DFT results

PbGe in F-43m (on the lattice of SnGe) was studied in optB88-vdW, where its N(E) within ~0.2 eV of E_F equals 0.131 states/eV per atom.